Simulation summary

Compound & Space group & System & Functional & Result \\
\hline
VTaNbC$_{3}$ & #156 & - & DFT (PBEsol) & bulk modulus 325 GPa \\
YScInAl & F-43m & (110) surface, 7.5 Å film & hybrid DFT (HSE06) & computed band gap 0.00 eV \\
SbSe & #12 & 2D sheet, 3 layers & r2SCAN+D3(BJ) & mean distance to the nearest neighbour 2.660 Å; height between the outermost atoms 18.09 Å; mean spacing of the layers 7.087 Å \\
Hf3P & Cmcm & neutral P vacancy, 24-atom cell & rev-vdW-DF2 & density of states within about 0.4 eV of the Fermi level 0.692 states/eV per atom \\
InGaAl4Sb6 & P1 & V_Sb[0] center (site 5 of 6), 24-site supercell & DFT (r2SCAN) & mean outward shift of the defect site's first shell of neighbours -0.219 Å; largest shift of a host atom 1.094 Å \\
MnAl$_{6}$Si$_{2}$ (10$\bar{1}$0) surface & #189 & 17.7 Å film & DFT (PBEsol) & work function 3.85 eV \\
monoclinic Pb$_{2}$CoTeO$_{6}$ & #12 & neutral missing oxygen atom (v$_\text{O}$) (site 1 of 2), 30-atom cell & hybrid DFT (HSE06) & computed widest gap near the Fermi level 2.818 eV; computed gap between filled and empty levels 2.818 eV; net spin moment of the cell 9 μB; largest spin moment on one atom 2.693 μB \\
Pb$_{4}$GeTe$_{5}$ & #166 & - & hybrid DFT (HSE06) & computed smallest direct gap 1.027 eV \\